Simulation summary

Crystal	Case	Functional	Remark	Result
shorted BaTiO₃-based FeCAP (P4mm phase, (001) orientation) with Pt(001) electrodes	17 cation layers with TiO₂ termination, fcc Pt coherently strained to the film in-plane, ideal abrupt interfaces, single domain, full Hf substitution of the outermost cation plane at the top interface, polarization pointing to the top interface, plane 1 at the bottom interface	r2SCAN+rVV10	not checked against measurements	average cation Bader charge in cation layer 13 2.28 e; average cation Bader charge in cation layer 14 1.56 e; average cation Bader charge in cation layer 15 2.28 e; average cation Bader charge in cation layer 16 1.56 e; average cation Bader charge in cation layer 17 2.48 e
shorted PbTiO₃-based FeCAP (P4mm phase, (001) orientation) with Rh(001) electrodes	TiO₂-terminated bottom, PbO-terminated top, 16 cation monolayers, fcc Rh electrodes strained to match the film, abrupt single-domain supercell, polarization pointing toward the top electrode, plane 1 at the interface the polarization points away from	r2SCAN+rVV10	not checked against measurements	average cation Bader charge in cation layer 13 2.29 e; average cation Bader charge in cation layer 14 1.43 e; average cation Bader charge in cation layer 15 2.28 e; average cation Bader charge in cation layer 16 1.06 e